Computed values

We ran r2SCAN+rVV10 on P21/m HfSe3(001) on P4/nmm WO3(001) and found that its W_sep is 0.211 J/m^2, its shortest film–substrate distance is 3.06 Å and its interface dipole potential step ΔV is -0.995 eV.
When Im-3m Mo(100) on Fm-3m SrO(100) is calculated with r2SCAN+rVV10 (remark: this method failed a lab check: work of separation), the W_sep is 1.44 J/m^2.
We ran r2SCAN+rVV10 on Fm-3m CoSi2(110) on F-43m HoNiSb(110) (remark: this method failed a lab check: work of separation) and found that its W_sep is 2.53 J/m^2.
We ran r2SCAN+rVV10 on La2Hf2O7(110) [Fd-3m]/InGaSb2(100) [P-4m2] [zincblende (110)] and found that its W_sep is 0.508 J/m^2, its shortest film–substrate distance is 1.89 Å and its interface dipole potential step ΔV is -1.23 eV.
We ran r2SCAN+rVV10 on CuTe(001) [Pmmn]/Cu(111) [Fm-3m], coincidence cell 4 and found that its W_sep is 1.07 J/m^2, its shortest film–substrate distance is 2.57 Å and its work function of CuTe minus that of Cu is -0.251 eV.
We ran r2SCAN+rVV10 on Sr3GeO(100) [Pnma]/Lu2O3(110) [Ia-3] and found that its W_sep is 1.07 J/m^2, its shortest film–substrate distance is 2.32 Å and its interface dipole potential step ΔV is 0.275 eV.
We ran r2SCAN+rVV10 on I4/mmm Sr2TiO4(001) on P63/mmc WS2(0001) and found that its W_sep is 0.439 J/m^2, its shortest film–substrate distance is 3.20 Å and its interface dipole potential step ΔV is -0.641 eV.
When LaZn5(0001) [P6/mmm]/Cu(111) [Fm-3m] is calculated with r2SCAN+rVV10, the W_sep is 2.95 J/m^2, the shortest film–substrate distance is 2.32 Å and the work function of LaZn5 minus that of Cu is -0.108 eV.
When Al(100) [Fm-3m]/NbC(100) [Fm-3m] is calculated with r2SCAN+rVV10, the W_sep is 1.66 J/m^2, the shortest film–substrate distance is 2.20 Å and the work function of Al minus that of NbC is 0.675 eV.
When I-42d AgGaS2(101) on I-42d CuInS2(101) is calculated with r2SCAN+rVV10, the W_sep is 1.29 J/m^2, the shortest film–substrate distance is 2.30 Å and the interface dipole potential step ΔV is 0.177 eV.
When TcP3(100) [Pnma]/HfO2(101) [P4_2/nmc] is calculated with r2SCAN+rVV10, the W_sep is 0.908 J/m^2, the shortest film–substrate distance is 1.61 Å and the interface dipole potential step ΔV is 1.40 eV.
When Cm AlGa3N4(010) [wurtzite (11-20)] on F-43m ZnSe(110) is calculated with r2SCAN+rVV10, the W_sep is 0.761 J/m^2, the shortest film–substrate distance is 2.01 Å and the interface dipole potential step ΔV is -0.0779 eV.
We ran r2SCAN+rVV10 on In(001) [I4/mmm]/MoP2(010) [Cmc2_1] and found that its W_sep is 1.30 J/m^2, its shortest film–substrate distance is 2.76 Å and its work function of In minus that of MoP2 is -1.01 eV.
When La2SiO5(100) [P2_1/c]/K2HgO2(101) [I4/mmm], coincidence cell 3 is calculated with r2SCAN+rVV10, the W_sep is 0.843 J/m^2, the shortest film–substrate distance is 2.44 Å and the interface dipole potential step ΔV is 1.68 eV.
When Li(110) [Im-3m]/Nb2GaC(0001) [P6_3/mmc], coincidence cell 2 is calculated with r2SCAN+rVV10, the W_sep is 2.45 J/m^2, the shortest film–substrate distance is 2.65 Å and the work function of Li minus that of Nb2GaC is -1.08 eV.
We ran r2SCAN+rVV10 on the β-NaFeO2-type LiGaO2(010)/Ni(111) interface (remark: this method failed a lab check: a work of adhesion's change between two substrates) and found that its W_sep is 1.60 J/m^2, its metal–substrate work of adhesion W_a (not exceeding 2σ_metal) is 1.60 J/m^2 and its Young contact angle θ_Y is 111 °.
We ran r2SCAN+rVV10 on RbO(001) [Immm]/AgAlSe2(101) [I-42d] and found that its W_sep is 0.341 J/m^2, its shortest film–substrate distance is 3.42 Å and its interface dipole potential step ΔV is -3.02 eV.
When P63mc CdSe(10-10) on Fm-3m Rb2TeCl6(100), fit 3 is calculated with r2SCAN+rVV10, the W_sep is 0.257 J/m^2, the shortest film–substrate distance is 2.69 Å and the interface dipole potential step ΔV is 1.82 eV.
When SmSF(001) [P4/nmm]/Lu2WO6(100) [P2/c] is calculated with r2SCAN+rVV10, the W_sep is 1.05 J/m^2, the shortest film–substrate distance is 2.37 Å and the interface dipole potential step ΔV is 0.981 eV.
When Au(100) [Fm-3m]/Ba2ZnO3(001) [C2/c], coincidence cell 2 is calculated with r2SCAN+rVV10 (remark: this method failed a lab check: work of separation), the W_sep is 0.969 J/m^2.
When CdBr2(0001) [P6_3mc] [4H polytype]/CuGaSe2(101) [I-42d] is calculated with r2SCAN+rVV10, the W_sep is 0.179 J/m^2, the shortest film–substrate distance is 3.50 Å and the interface dipole potential step ΔV is -0.0314 eV.
When Fm-3m Ag(110) on P63/mmc LiO(10-10) is calculated with r2SCAN+rVV10 (remark: this method failed a lab check: work of separation), the W_sep is 0.730 J/m^2.
We ran r2SCAN+rVV10 on V(100) [Im-3m]/PmPo(100) [Fm-3m] and found that its W_sep is 1.68 J/m^2, its shortest film–substrate distance is 2.79 Å and its work function of V minus that of PmPo is 0.905 eV.
When the bismite-type Bi2O3(−101)/Cu(111) interface is calculated with r2SCAN+rVV10 (remark: this method failed a lab check: a work of adhesion's change between two substrates), the W_sep is 0.760 J/m^2, the metal–substrate work of adhesion W_a (not exceeding 2σ_metal) is 0.764 J/m^2 and the Young contact angle θ_Y is 126 °.